{"compound": "HfIn₂MgO₆", "space_group": "P3̄m1", "system": "+2.25% uniaxial strain along [11-20]", "method": "DFT-r2SCAN", "strain energy [meV/atom]": 2.433, "axial stress under uniaxial loading (tensile positive) [GPa]": 2.715}